Crystal & Space group & System & measured & Functional & Remark & Average electron effective mass [m_0] \\
\hline
AgInClBr & Amm2 & -1% uniaxial strain along [100] & - & rev-vdW-DF2 & - & 0.39 \\
WO3 & Pm-3m & -4.5% uniaxial strain along [001] & unstrained WO3 (P21/c): electron mass = 0.9 m_e (298 K, approximate value) & r²SCAN & doubtful & 0.26 \\